First-principles data

Task: estimate the r2SCAN meta-GGA result for La3ScO in Pm-3m.
Answer: mean density of states in a window of roughly ±0.4 eV centred on EF 0.941 states/eV per atom

Task: estimate the r2SCAN meta-GGA result for ZrTiNi4 intermetallic in Cmmm.
Answer: mean density of states in a window of roughly ±0.4 eV centred on EF 0.851 states/eV per atom and ΔE_mix vs. I4/mmm TiNi2 and I4/mmm ZrNi2 22.59 meV per atom

Q: What does HSE06 hybrid DFT give for VReCoPt intermetallic in P2/m?
A: The mean density of states in a window of roughly ±0.4 eV centred on EF is 0.492 states/eV per atom.

Q: What does GGA-PBEsol give for Ni_{Pd} in CaPdPtGe2 (calcium palladium platinum germanide) in I-4m2 (substitution level 1/5)?
A: The mean density of states in a window of roughly ±0.4 eV centred on EF is 0.513 states/eV per atom.

Q: What does GGA-PBEsol give for Al_{Sn} (14-fold site) in Nb4Sn3 intermetallic in I4/mmm (substitution level 1/15)?
A: The mean density of states in a window of roughly ±0.4 eV centred on EF is 0.563 states/eV per atom.

Task: estimate the SCAN+rVV10 result for Ta3Pt in Pm-3n.
Answer: mean density of states in a window of roughly ±0.4 eV centred on EF 0.928 states/eV per atom

Q: What does HSE06 hybrid DFT give for a neutral N interstitial in Ce5Fe2B6 in R-3m (52-atom cell)?
A: The mean density of states in a window of roughly ±0.4 eV centred on EF is 0.500 states/eV per atom.

Q: What does DFT-LDA give for Sb_{Te} (next to 3 Ti) in TiMnTe4 (titanium manganese telluride) in P-3m1 (substitution level 1/16)?
A: The mean density of states in a window of roughly ±0.4 eV centred on EF is 0.670 states/eV per atom, the degree of spin polarisation around EF is -19.54 %, the total magnetization of the cell is 10.82 μB and the largest on-site spin moment is 2.869 μB.

Task: estimate the r2SCAN+SOC result for Sc_{Hf} in Hf2TiInC (hafnium titanium indium carbide) in P2/m (substitution level 1/12).
Answer: mean density of states in a window of roughly ±0.4 eV centred on EF 0.620 states/eV per atom

Task: estimate the GGA-PBEsol result for Zn substituting for Co in Co2FeAl in Fm-3m (1 in 16).
Answer: mean density of states in a window of roughly ±0.4 eV centred on EF 0.502 states/eV per atom, degree of spin polarisation around EF -16.56 % and largest on-site spin moment 2.741 μB

Q: What does GGA-PBEsol give for CaCu5-type SrPt5?
A: The mean density of states in a window of roughly ±0.4 eV centred on EF is 0.680 states/eV per atom.

Q: What does HSE06 hybrid DFT give for N_{i} (q = 0) in Ti2WGe2 (titanium tungsten germanide) in P4/mbm (30-atom supercell)?
A: The mean density of states in a window of roughly ±0.4 eV centred on EF is 0.394 states/eV per atom.

Task: estimate the GGA-PBEsol result for Zr2CoRuSi2 (zirconium cobalt ruthenium silicide) in C2/m (remark: doubtful: it relaxed to a cell whose proportions differ from the given one's by over 8%).
Answer: mean density of states in a window of roughly ±0.4 eV centred on EF 0.582 states/eV per atom and ΔE_mix vs. Cmcm ZrCoSi and Cmcm ZrRuSi -9.321 meV per atom

Task: estimate the GGA-PBEsol result for Bi_{Sb} (next to 2 Sb and 4 Sn) in SnSb3 (tin antimonide) in Pmm2 (substitution level 1/24).
Answer: mean density of states in a window of roughly ±0.4 eV centred on EF 0.482 states/eV per atom

Q: What does DFT-LDA give for Ga_{Mo} (6-fold site) in Mo3B2 (molybdenum boride) in P4/mbm (substitution level 1/18)?
A: The mean density of states in a window of roughly ±0.4 eV centred on EF is 0.499 states/eV per atom.

Task: estimate the GGA-PBEsol result for Cu6ZnO8 (copper zinc oxide) in Fm-3m.
Answer: mean density of states in a window of roughly ±0.4 eV centred on EF 0.473 states/eV per atom

Q: What does r2SCAN+D3(BJ) give for Sc6MgZnO2 (scandium magnesium zinc oxide) in Fm-3m?
A: The mean density of states in a window of roughly ±0.4 eV centred on EF is 0.491 states/eV per atom and the ΔE_mix vs. Pm-3m Sc3ZnO and Pm-3m Sc3MgO is 11.79 meV per atom.

Task: estimate the BEEF-vdW result for Ba2AgAuPb12 intermetallic in I4/mmm.
Answer: mean density of states in a window of roughly ±0.4 eV centred on EF 0.404 states/eV per atom

Q: What does OFR2 give for a neutral La-on-Fe antisite in La2Ru3Fe in R-3m (24-atom cell)?
A: The mean density of states in a window of roughly ±0.4 eV centred on EF is 1.073 states/eV per atom, the degree of spin polarisation around EF is -12.91 %, the total magnetization of the cell is 7.887 μB and the largest on-site spin moment is 2.397 μB.

Q: What does GGA-PBEsol give for V_{Pd} (q = 0) in Ca3Pd2 intermetallic in P4/mbm (30-atom supercell)?
A: The mean density of states in a window of roughly ±0.4 eV centred on EF is 0.487 states/eV per atom.

Q: What does optB88-vdW give for TaMo3 intermetallic in Immm?
A: The mean density of states in a window of roughly ±0.4 eV centred on EF is 0.526 states/eV per atom.

Task: estimate the r2SCAN meta-GGA result for W2GaSi3 (tungsten gallium silicide) in P4mm.
Answer: mean density of states in a window of roughly ±0.4 eV centred on EF 0.300 states/eV per atom

Task: estimate the HSE06 hybrid DFT result for Pb_{Ir} in A15 Mo3Ir (6.25% Pb doping).
Answer: mean density of states in a window of roughly ±0.4 eV centred on EF 0.870 states/eV per atom

Q: What does rev-vdW-DF2 give for P_{Se} (site 2 of 4) in NbMo3Se8 (niobium molybdenum selenide) in P-6m2 (substitution level 1/24)?
A: The mean density of states in a window of roughly ±0.4 eV centred on EF is 0.349 states/eV per atom.

Q: What does HSE06 hybrid DFT give for Tl_{Ga} in InGa4Bi intermetallic in F-43m (25% Tl doping)?
A: The mean density of states in a window of roughly ±0.4 eV centred on EF is 0.362 states/eV per atom.

Q: What does HSE06 hybrid DFT give for V_{Mg} (q = 0) in Mg3Ag3Sn intermetallic in P6_3/m (28-atom supercell)?
A: The mean density of states in a window of roughly ±0.4 eV centred on EF is 0.254 states/eV per atom.

Task: estimate the DFT-LDA result for MoPt2Si3 (molybdenum platinum silicide) in Pmc2_1.
Answer: mean density of states in a window of roughly ±0.4 eV centred on EF 0.217 states/eV per atom

Q: What does r2SCAN meta-GGA give for a neutral H interstitial in NbV2 in Fd-3m (24-atom cell)?
A: The mean density of states in a window of roughly ±0.4 eV centred on EF is 1.177 states/eV per atom.

Task: estimate the HSE06 hybrid DFT result for La6CN2O3 in C2/m.
Answer: mean density of states in a window of roughly ±0.4 eV centred on EF 0.205 states/eV per atom

Q: What does DFT-LDA give for Sc4Ag2ZnCd in C2/m?
A: The mean density of states in a window of roughly ±0.4 eV centred on EF is 1.010 states/eV per atom.

Task: estimate the HSE06 hybrid DFT result for Si_{Al} in V7Al intermetallic in R-3m (substitution level 1/4).
Answer: mean density of states in a window of roughly ±0.4 eV centred on EF 0.872 states/eV per atom

Q: What does DFT-LDA give for Ta4SnC2As in P-6m2?
A: The mean density of states in a window of roughly ±0.4 eV centred on EF is 0.392 states/eV per atom.